Simulation summary

1. a-InGaZnO₄ model prepared by cooling at 3 K/ps, Zn atom (bonded to 3 O and 1 H; to 4 O without the defect; 1.71 Å from the defect) at an O vacancy holding one H (charge +1; as H on metal; the missing O was bonded to 1 In, 1 Ga and 2 Zn; nearest metals Ga at 1.9 Å, Zn at 2.1 Å, Zn at 2.5 Å, In at 2.6 Å and Ga at 3.5 Å): HSE06 on r²SCAN geometries (remark: such values missed their lab check; a learned potential made the glass) C_Q (e²qQ/h) of ⁶⁷Zn 13.4 MHz
2. (101)-oriented α-cristobalite SiO₂ with a single-silanol surface concentration of 4.9 × 10¹⁴ cm⁻², reacted Zr(NEt2)4 (turned into C16H42N4Zr (with H2 from the slab, on O)), surface coverage 0.61 nm⁻²: r²SCAN on r²SCAN+rVV10 geometries (remark: other products may be lower) adsorbate-induced VL shift vs. the surface before adsorption -1.44 eV